diamond cubic Si in Fd-3m, Rh on Si's site, net spin 1 μB at charge 0 and 0 μB at charge -1 by HISS => ΔQ (0/-1) 2.30 amu^½ Å, peak atomic displacement for the 0/-1 charge-state pair 0.14 angstrom
m-HfO<sub>2</sub>, native Hf interstitial, net spin 0 μB at charge +2 and 1 μB at charge +1 by r²SCAN => ΔQ (+2/+1) 2.54 amu^½ Å, peak atomic displacement for the +2/+1 charge-state pair 0.12 angstrom
4H-SiC in P6<sub>3</sub>mc, Ti-on-Si substitution neighboring a vacant C site, on the hexagonal site of C and the quasi-cubic site of Si, net spin 0 μB at charge 0 and 1 μB at charge -1 by DD-r2SCAN (remark: the spin is unsure) => ΔQ (0/-1) 1.29 amu^½ Å, peak atomic displacement for the 0/-1 charge-state pair 0.11 angstrom
alpha-quartz SiO2 in P3221, Re on Si's site, net spin 2 μB at charge +1 and 1 μB at charge 0 by DD-r2SCAN => ΔQ (+1/0) 4.19 amu^½ Å, peak atomic displacement for the +1/0 charge-state pair 0.44 angstrom
monoclinic ordered Hf<sub>0.5</sub>Zr<sub>0.5</sub>O<sub>2</sub> in Pc, Pt-on-Hf substitution, net spin 1 μB at charge +1 and 0 μB at charge 0 by HISS => ΔQ (+1/0) 3.01 amu^½ Å, peak atomic displacement for the +1/0 charge-state pair 0.19 angstrom
alpha-Al2O3 in R-3c, P on Al's site, net spin 1 μB at charge +1 and 0 μB at charge 0 by HSE06 (remark: one charge is never the lowest (negative U)) => ΔQ (+1/0) 1.64 amu^½ Å, peak atomic displacement for the +1/0 charge-state pair 0.14 angstrom